Computed values

amorphous SiO2 surface bearing 4.1 OH groups per nm², reaction O-H* + HfCp2Me2 → O-Hf(C5H5)Me2* + CpH (HfCp2Me2 = bis(cyclopentadienyl)dimethylhafnium), 1.45 nm² surface unit cell by r²SCAN+rVV10 (remark: not checked against measurements; one patch of a glass that a learned potential made; the slab has a lower form) → reaction energy from the separated reactants to the adsorbed products -0.91 eV, reaction energy from the separated reactants to the separated products -0.49 eV, energy cost of desorbing the volatile by-product 0.42 eV
amorphous Ta2O5 surface bearing 4.7 OH groups per nm², reaction [C2H5O]* + MoCl5 → Cl* + [C2H5O]MoCl4 at a full inhibitor layer of ethanol (bound by EtOH + OH* → C2H5O* + H2O; 4.7 per nm²), less one molecule per cell,, 1.27 nm² surface unit cell by rev-vdW-DF2//r²SCAN+rVV10 (remark: not checked against measurements; in the adsorbed product the ligand only bridges to the surface; one patch of a glass that a learned potential made; the slab has a lower form) → reaction energy from the separated reactants to the adsorbed products -1.09 eV